Compound, Case, Functional, Remark, Result
an interstitial O2 molecule in amorphous In-Ga-Zn oxide (In:Ga:Zn = 4:1:1), mean over sites beside voids, HSE06 (relaxed in HSE06), a learned potential made the glass; not checked against measurements; it may sooner change its charge at most sites; a lower hop is often missed; one hop doesn't show how mobile it is; the sites that gave a value needn't be typical, "lowest single-hop barrier (charge 0, O2 moves to another place) 1.72 eV"
pair of hydrogen atoms in a single oxygen vacancy in a-InGaZnO4 at a low density of 4.75 g/cm³, averaged over sites, r2SCAN, a learned potential made the glass; not checked against measurements, "lowest single-hop barrier (charge 0, H moves among the metals) 0.78 eV"
V_O in a-In-Ga-Zn-O (In:Ga:Zn = 2:1:2), "3-site average, local environment of the O site: 1 In, 1 Ga, 1 Zn", HSE06, a learned potential made the glass; not checked against measurements, "lowest single-hop barrier (charge +2, the vacancy moves) 0.84 eV"
substitutional fluorine impurity (F_O) in an amorphous oxide of In and Ga in the atomic ratio 3:1, mean over 3 sites with 3 In + 1 Ga around the defect's anion, HSE06, a learned potential made the glass; not checked against measurements; a lower hop is often missed; one hop doesn't show how mobile it is, "lowest single-hop barrier (charge +1, F moves to another place) 1.22 eV"
interstitial Cl in amorphous In-Ga-Zn oxide (In:Ga:Zn = 5:1:6), mean over sites, DD-PBE0, a learned potential made the glass; not checked against measurements; a lower hop is often missed; one hop doesn't show how mobile it is, "lowest single-hop barrier (charge -1, Cl moves to another place) 1.58 eV"
V_O in a-In-W-O (In:W = 14:1), average of 8 O sites with 3 nearest-neighbor In, HSE06, a learned potential made the glass; not checked against measurements, "lowest single-hop barrier (charge +2, the vacancy moves) 0.57 eV"